Simulation summary

compound; functional; interfacial energy [J m⁻²]
Sb on a CdTe(110) substrate; r2SCAN meta-GGA; 0.525
PdSi on Si(111); r2SCAN meta-GGA; 0.998
Y on a ZnTe(001) substrate; r2SCAN meta-GGA; -2.03
Cu on a CdS(10-10) substrate; r2SCAN meta-GGA; 1.00
ZrSi2 on Ge(110); r2SCAN meta-GGA; 0.566
Zr on a BP(001) substrate; r2SCAN meta-GGA; -0.715
GdSi on a Ge(110) substrate; r2SCAN meta-GGA; -0.342
ZrSi2 on AlGaAs2(001); r2SCAN meta-GGA; 0.0812
Cd on ZnSe(001); r2SCAN meta-GGA; 0.102
IrGe on a Ge(111) substrate; r2SCAN meta-GGA; 0.487
Hf5Ge3 on a Ge(110) substrate; r2SCAN meta-GGA; 0.667
V3Si on a Ge(001) substrate; r2SCAN meta-GGA; 0.839